Computed values

## pristine Ir(111), band of the torsion of CH3 bonded to N (4 modes per cell) at the reacting site after the step Hf(NMe2)4 → Hf(NMe2)3* + NMe2*, 1.0 nm² supercell
DFT (PBEsol) results
remark: not checked against measurements; the product may have lower forms
per-cell infrared absorption intensity for light polarized normal to the surface: 0.6 km/mol

## clean Ge(001)-2×1, band of the bend of GeH bonded to three Ge (2 modes per cell) at the reacting site after the step GeH4(g) → GeH3* + H* (at the two atoms of one dimer (bare Ge and bare Ge)), 2.6 nm² cell
DFT (PBEsol) results
remark: not checked against measurements; the product may have lower forms; rough, from few k-points
infrared intensity per cell, sum of the two in-plane polarizations: 980 km/mol

## α-cristobalite SiO2(101) with 4.9 single silanols per nm², band of the O-H stretch of OH bonded to Si (2 modes per cell) at the reacting site after the step O-HfBr3* + H2O → O-HfBr2(OH)* + HBr (earlier: HfBr4 binds at O-H and loses Br as HBr), 1.6 nm² cell
DFT (PBEsol) results
remark: not checked against measurements; the product may have lower forms; rough, from few k-points
infrared intensity per cell, sum of the two in-plane polarizations: 660 km/mol

## Si(100)-(2×1), with one H on each dimer atom, band of the symmetric N-C stretch of CH3 bonded to N (2 modes per cell) at the reacting site after the step Si-H* + HfCp(NMe2)3 → Si-Hf(C5H5)(NMe2)2* + HNMe2, 1.2 nm² cell
DFT (PBEsol) results
remark: not checked against measurements; the product may have lower forms; rough, from few k-points
infrared intensity per cell, sum of the two in-plane polarizations: 220 km/mol

## β-Si3N4(0001) with 6.0 NH2 and 6.0 NH per nm², band of the rock of NH2 bonded to Si (one mode per cell) at the reacting site before the step N-HfCl3* + N2H4 → N-HfCl2(NHNH2)* + HCl (earlier: HfCl4 binds at N-H and loses Cl as HCl), 1.5 nm² cell
DFT (PBEsol) results
remark: not checked against measurements; less sure, as it couples to atoms that were held; rough, from few k-points
infrared intensity per cell, sum of the two in-plane polarizations: 330 km/mol

## amorphous InGaZnO4 with 6.9 OH per nm², band of the Si-C stretch of CH3 bonded to Si (mixed with the rock of CH3 bonded to Si; 2 modes per cell) at the reacting site after the step O-H* + O-SiMe2(NMe2)* → (O)2SiMe2* + HNMe2 (earlier: SiMe2(NMe2)2 binds at O-H and loses NMe2 as HNMe2), 1.2 nm² cell
rev-vdW-DF2 results
remark: not checked against measurements; one small patch, and a learned potential made the glass; the product may have lower forms
per-cell infrared absorption intensity for light polarized normal to the surface: 3.5 km/mol

## Ru(0001), with a quarter layer of O in hcp hollows (2×2), band of the bend of CH bonded to two C and Pt (the 6th highest in wavenumber of 7 such; 2 modes per cell) at the reacting site after the step Pt(MeCp)Me3 → Pt(MeCp)Me2* + Me*, 1.0 nm² cell
r2SCAN+rVV10 results
remark: not checked against measurements; the product may have lower forms
per-cell infrared absorption intensity for light polarized normal to the surface: 4.9 km/mol

## hydroxylated alpha-Al2O3 (0001) carrying 15.3 × 10¹⁴ bridging OH/cm², band of the bend of OH bonded to two Al (the 4th highest in wavenumber of 4 such; one mode per cell) at the reacting site before the step Ru(chd)(CO)3 → Ru(chd)(CO)2* + CO (chd = 1,3-cyclohexadiene), 1.4 nm² supercell
DFT (PBEsol) results
remark: not checked against measurements; less sure, as it couples to atoms that were held; rough, from few k-points
infrared intensity per cell, sum of the two in-plane polarizations: 710 km/mol

## pristine Mo(110), band of the C-H stretch of CH bonded to two C and Mo (2 modes per cell) at the reacting site after the step C5H5* → C5H4* + H* (earlier: Cp is adsorbed alone), 1.1 nm² supercell
rev-vdW-DF2 results
remark: not checked against measurements; the product may have lower forms
per-cell infrared absorption intensity for light polarized normal to the surface: 0.0 km/mol

## hydroxylated monoclinic HfO2(-111) with terminal and bridging OH densities of 2.3 and 2.3 nm⁻² respectively, band of the antisymmetric C-H stretch of CH2 bonded to two C (mixed with the antisymmetric C-H stretch of CH2 bonded to C and Si; one mode per cell) at the reacting site after the step O-H* + Si(nPr)Cl3 → O-Si(nPr)Cl2* + HCl, 1.3 nm² supercell
r2SCAN+rVV10 results
remark: not checked against measurements; the product may have lower forms
per-cell infrared absorption intensity for light polarized normal to the surface: 0.6 km/mol